* gas-phase reaction [In(NEt2)]2 → 2 In(NEt2): a collision-limit estimate on CCSD(T)//PBE0-D3(BJ) (remark: not checked against measurements) log10 of an upper bound on the high-pressure rate constant in s⁻¹ at 200 °C 6.4, log10 of an upper bound on the high-pressure rate constant in s⁻¹ at 300 °C 8.5, log10 of an upper bound on the high-pressure rate constant in s⁻¹ at 400 °C 10.1
* the gas-phase reaction ZnMe(CH2SiMe3) → ZnMe + CH2SiMe3: a collision-limit estimate on ωB97M-V//PBE0-D3(BJ) (remark: not checked against measurements) log10 of an upper bound on the high-pressure rate constant in s⁻¹ at 200 °C -15.6, log10 of an upper bound on the high-pressure rate constant in s⁻¹ at 300 °C -9.5, log10 of an upper bound on the high-pressure rate constant in s⁻¹ at 400 °C -5.3
* gas-phase reaction PbCl → Pb + Cl: a collision-limit estimate on ωB97M-V//PBE0-D3(BJ) (remark: not checked against measurements; spin-orbit coupling is treated only roughly) log10 of an upper bound on the high-pressure rate constant in s⁻¹ at 200 °C -20.2, log10 of an upper bound on the high-pressure rate constant in s⁻¹ at 300 °C -14.2, log10 of an upper bound on the high-pressure rate constant in s⁻¹ at 400 °C -10.0
* gas-phase reaction In(dmp) → In + dmp, dmp: 3-dimethylaminopropyl: a collision-limit estimate on CCSD(T)//PBE0-D3(BJ) (remark: not checked against measurements; spin-orbit coupling is treated only roughly) log10 of an upper bound on the high-pressure rate constant in s⁻¹ at 200 °C -9.6, log10 of an upper bound on the high-pressure rate constant in s⁻¹ at 300 °C -4.9, log10 of an upper bound on the high-pressure rate constant in s⁻¹ at 400 °C -1.6
* gas-phase reaction AlCl2(OPh) → AlCl2 + OPh: a collision-limit estimate on CCSD(T)//PBE0-D3(BJ) (remark: not checked against measurements) log10 of an upper bound on the high-pressure rate constant in s⁻¹ at 200 °C -25.9, log10 of an upper bound on the high-pressure rate constant in s⁻¹ at 300 °C -18.0, log10 of an upper bound on the high-pressure rate constant in s⁻¹ at 400 °C -12.5
* the gas-phase reaction Te(NEtMe)2 → Te(NEtMe) + NEtMe: a collision-limit estimate on r²SCAN-D4//PBE0-D3(BJ) (remark: not checked against measurements) log10 of an upper bound on the high-pressure rate constant in s⁻¹ at 200 °C 4.8, log10 of an upper bound on the high-pressure rate constant in s⁻¹ at 300 °C 7.6, log10 of an upper bound on the high-pressure rate constant in s⁻¹ at 400 °C 9.5
* the gas-phase reaction Si(NMe2)3(OtBu) → Si(NMe2)3 + OtBu: a collision-limit estimate on PBE0-D3(BJ) (remark: not checked against measurements) log10 of an upper bound on the high-pressure rate constant in s⁻¹ at 200 °C -31.7, log10 of an upper bound on the high-pressure rate constant in s⁻¹ at 300 °C -22.5, log10 of an upper bound on the high-pressure rate constant in s⁻¹ at 400 °C -16.0
* gas-phase reaction PdCl2(cod) → PdCl(cod) + Cl, cod: 1,5-cyclooctadiene: a collision-limit estimate on ωB97M-V//PBE0-D3(BJ) (remark: not checked against measurements) log10 of an upper bound on the high-pressure rate constant in s⁻¹ at 200 °C -12.7, log10 of an upper bound on the high-pressure rate constant in s⁻¹ at 300 °C -7.4, log10 of an upper bound on the high-pressure rate constant in s⁻¹ at 400 °C -3.7
* the gas-phase reaction AsH2(OiPr) → AsH2 + OiPr: a collision-limit estimate on r²SCAN-D4//PBE0-D3(BJ) (remark: not checked against measurements) log10 of an upper bound on the high-pressure rate constant in s⁻¹ at 200 °C -10.0, log10 of an upper bound on the high-pressure rate constant in s⁻¹ at 300 °C -5.0, log10 of an upper bound on the high-pressure rate constant in s⁻¹ at 400 °C -1.5
* the gas-phase reaction Ti(nPr)Cl3 → TiCl3 + nPr: a collision-limit estimate on CCSD(T)//PBE0-D3(BJ) (remark: not checked against measurements) log10 of an upper bound on the high-pressure rate constant in s⁻¹ at 200 °C -5.1, log10 of an upper bound on the high-pressure rate constant in s⁻¹ at 300 °C -0.8, log10 of an upper bound on the high-pressure rate constant in s⁻¹ at 400 °C 2.2
* gas-phase reaction ReBr5 → ReBr4 + Br: a collision-limit estimate on r²SCAN-D4//PBE0-D3(BJ) (remark: not checked against measurements; a ground state's spin is unsure) log10 of an upper bound on the high-pressure rate constant in s⁻¹ at 200 °C -6.5, log10 of an upper bound on the high-pressure rate constant in s⁻¹ at 300 °C -2.4, log10 of an upper bound on the high-pressure rate constant in s⁻¹ at 400 °C 0.4
* the gas-phase reaction Rh(hfac)(chd) → Rh(chd) + hfac, chd: 1,3-cyclohexadiene, hfac: hexafluoroacetylacetonato: a collision-limit estimate on CCSD(T)//PBE0-D3(BJ) (remark: not checked against measurements; a structure keeps a stray imaginary mode) log10 of an upper bound on the high-pressure rate constant in s⁻¹ at 200 °C -33.3, log10 of an upper bound on the high-pressure rate constant in s⁻¹ at 300 °C -23.6, log10 of an upper bound on the high-pressure rate constant in s⁻¹ at 400 °C -16.8
* gas-phase reaction ZrCl3(NH2) → ZrCl2(NH2) + Cl: a collision-limit estimate on CCSD(T)//PBE0-D3(BJ) (remark: not checked against measurements) log10 of an upper bound on the high-pressure rate constant in s⁻¹ at 200 °C -36.3, log10 of an upper bound on the high-pressure rate constant in s⁻¹ at 300 °C -27.2, log10 of an upper bound on the high-pressure rate constant in s⁻¹ at 400 °C -20.7
* gas-phase reaction Mn(triaz)2 → Mn(triaz) + triaz, triaz: 1,3-diisopropyltriazenido: a collision-limit estimate on ωB97M(2)//PBE0-D3(BJ) (remark: not checked against measurements) log10 of an upper bound on the high-pressure rate constant in s⁻¹ at 200 °C -21.9, log10 of an upper bound on the high-pressure rate constant in s⁻¹ at 300 °C -14.4, log10 of an upper bound on the high-pressure rate constant in s⁻¹ at 400 °C -9.1
* gas-phase reaction Pt(CO)3(NMe3) → Pt(CO)2(NMe3) + CO: a collision-limit estimate on CCSD(T)//PBE0-D3(BJ) (remark: not checked against measurements; at the collision or kT/h limit) log10 of an upper bound on the high-pressure rate constant in s⁻¹ at 300 °C 13.1, log10 of an upper bound on the high-pressure rate constant in s⁻¹ at 400 °C 13.1
* the gas-phase reaction [Mg(acac)2]2 → 2 Mg(acac)2, acac: acetylacetonato: a collision-limit estimate on r²SCAN-D4//PBE0-D3(BJ) (remark: not checked against measurements) log10 of an upper bound on the high-pressure rate constant in s⁻¹ at 200 °C 5.6, log10 of an upper bound on the high-pressure rate constant in s⁻¹ at 300 °C 8.0, log10 of an upper bound on the high-pressure rate constant in s⁻¹ at 400 °C 9.7
* gas-phase reaction Hf(NMe2)2(OH)2 → Hf(NMe2)2(OH) + OH: a collision-limit estimate on PBE0-D3(BJ) (remark: not checked against measurements) log10 of an upper bound on the high-pressure rate constant in s⁻¹ at 200 °C -40.8, log10 of an upper bound on the high-pressure rate constant in s⁻¹ at 300 °C -30.7, log10 of an upper bound on the high-pressure rate constant in s⁻¹ at 400 °C -23.6
* gas-phase reaction GeCl2(SMe2) → GeCl2 + Me2S: a collision-limit estimate on r²SCAN-D4//PBE0-D3(BJ) (remark: not checked against measurements) log10 of an upper bound on the high-pressure rate constant in s⁻¹ at 200 °C 8.4, log10 of an upper bound on the high-pressure rate constant in s⁻¹ at 300 °C 10.0, log10 of an upper bound on the high-pressure rate constant in s⁻¹ at 400 °C 11.2
* gas-phase reaction V(CF3)Cl3 → VCl3 + CF3: a collision-limit estimate on r²SCAN-D4//PBE0-D3(BJ) (remark: not checked against measurements) log10 of an upper bound on the high-pressure rate constant in s⁻¹ at 200 °C -0.2, log10 of an upper bound on the high-pressure rate constant in s⁻¹ at 300 °C 3.2, log10 of an upper bound on the high-pressure rate constant in s⁻¹ at 400 °C 5.5
* gas-phase reaction MoCl(NH2)4 → Mo(NH2)4 + Cl: a collision-limit estimate on ωB97M(2)//PBE0-D3(BJ) (remark: not checked against measurements) log10 of an upper bound on the high-pressure rate constant in s⁻¹ at 200 °C -20.2, log10 of an upper bound on the high-pressure rate constant in s⁻¹ at 300 °C -14.0, log10 of an upper bound on the high-pressure rate constant in s⁻¹ at 400 °C -9.6
* gas-phase reaction Y(OSiMe3)3 → Y(OSiMe3)2 + OSiMe3: a collision-limit estimate on PBE0-D3(BJ) (remark: not checked against measurements) log10 of an upper bound on the high-pressure rate constant in s⁻¹ at 200 °C -39.0, log10 of an upper bound on the high-pressure rate constant in s⁻¹ at 300 °C -29.0, log10 of an upper bound on the high-pressure rate constant in s⁻¹ at 400 °C -22.0
* gas-phase reaction SeBr2 → SeBr + Br: a collision-limit estimate on ωB97M-V//PBE0-D3(BJ) (remark: not checked against measurements) log10 of an upper bound on the high-pressure rate constant in s⁻¹ at 200 °C -4.6, log10 of an upper bound on the high-pressure rate constant in s⁻¹ at 300 °C -1.0, log10 of an upper bound on the high-pressure rate constant in s⁻¹ at 400 °C 1.4
* gas-phase reaction GeH2(NMe2)2 → GeH2(NMe2) + NMe2: a collision-limit estimate on ωB97M-V//PBE0-D3(BJ) (remark: not checked against measurements) log10 of an upper bound on the high-pressure rate constant in s⁻¹ at 200 °C -11.8, log10 of an upper bound on the high-pressure rate constant in s⁻¹ at 300 °C -6.2, log10 of an upper bound on the high-pressure rate constant in s⁻¹ at 400 °C -2.3
* gas-phase reaction V(NiPr2)4 → V(NiPr2)3 + NiPr2: a collision-limit estimate on ωB97M(2)//PBE0-D3(BJ) (remark: not checked against measurements) log10 of an upper bound on the high-pressure rate constant in s⁻¹ at 200 °C -3.7, log10 of an upper bound on the high-pressure rate constant in s⁻¹ at 300 °C 0.7, log10 of an upper bound on the high-pressure rate constant in s⁻¹ at 400 °C 3.8
* gas-phase reaction AlCl3(thf) → AlCl3 + THF, thf: tetrahydrofuran: a collision-limit estimate on ωB97M-V//PBE0-D3(BJ) (remark: not checked against measurements) log10 of an upper bound on the high-pressure rate constant in s⁻¹ at 200 °C 1.2, log10 of an upper bound on the high-pressure rate constant in s⁻¹ at 300 °C 4.2, log10 of an upper bound on the high-pressure rate constant in s⁻¹ at 400 °C 6.3
* gas-phase reaction Ni(iPr-fmd)2 → Ni(iPr-fmd) + iPr-fmd, iPr-fmd: N,N'-diisopropylformamidinato: a collision-limit estimate on ωB97M-V//PBE0-D3(BJ) (remark: not checked against measurements; a ground state's spin is unsure) log10 of an upper bound on the high-pressure rate constant in s⁻¹ at 200 °C -15.0, log10 of an upper bound on the high-pressure rate constant in s⁻¹ at 300 °C -8.6, log10 of an upper bound on the high-pressure rate constant in s⁻¹ at 400 °C -4.1
* gas-phase reaction [GaCl2(NMe2)]2 → 2 GaCl2(NMe2): a collision-limit estimate on ωB97M(2)//PBE0-D3(BJ) (remark: not checked against measurements) log10 of an upper bound on the high-pressure rate constant in s⁻¹ at 200 °C -6.1, log10 of an upper bound on the high-pressure rate constant in s⁻¹ at 300 °C -1.5, log10 of an upper bound on the high-pressure rate constant in s⁻¹ at 400 °C 1.7
* the gas-phase reaction TeCl(hmds) → TeCl + hmds, hmds: bis(trimethylsilyl)amido: a collision-limit estimate on r²SCAN-D4//PBE0-D3(BJ) (remark: not checked against measurements; spin-orbit coupling is treated only roughly) log10 of an upper bound on the high-pressure rate constant in s⁻¹ at 200 °C -6.2, log10 of an upper bound on the high-pressure rate constant in s⁻¹ at 300 °C -1.7, log10 of an upper bound on the high-pressure rate constant in s⁻¹ at 400 °C 1.4
* gas-phase reaction Cd(NMe2)2 → Cd(NMe2) + NMe2: a collision-limit estimate on CCSD(T)//PBE0-D3(BJ) (remark: not checked against measurements; a large T1 diagnostic) log10 of an upper bound on the high-pressure rate constant in s⁻¹ at 200 °C -4.2, log10 of an upper bound on the high-pressure rate constant in s⁻¹ at 300 °C 0.0, log10 of an upper bound on the high-pressure rate constant in s⁻¹ at 400 °C 3.0
* gas-phase reaction ZnHBr → ZnH + Br: a collision-limit estimate on PBE0-D3(BJ) (remark: not checked against measurements) log10 of an upper bound on the high-pressure rate constant in s⁻¹ at 200 °C -27.1, log10 of an upper bound on the high-pressure rate constant in s⁻¹ at 300 °C -19.6, log10 of an upper bound on the high-pressure rate constant in s⁻¹ at 400 °C -14.3
* gas-phase reaction Hf(NHtBu)(OMe)3 → Hf(OMe)3 + NHtBu: a collision-limit estimate on PBE0-D3(BJ) (remark: not checked against measurements) log10 of an upper bound on the high-pressure rate constant in s⁻¹ at 200 °C -21.8, log10 of an upper bound on the high-pressure rate constant in s⁻¹ at 300 °C -14.1, log10 of an upper bound on the high-pressure rate constant in s⁻¹ at 400 °C -8.8
* gas-phase reaction CdF → Cd + F: a collision-limit estimate on ωB97M-V//PBE0-D3(BJ) (remark: not checked against measurements) log10 of an upper bound on the high-pressure rate constant in s⁻¹ at 200 °C -13.8, log10 of an upper bound on the high-pressure rate constant in s⁻¹ at 300 °C -8.9, log10 of an upper bound on the high-pressure rate constant in s⁻¹ at 400 °C -5.4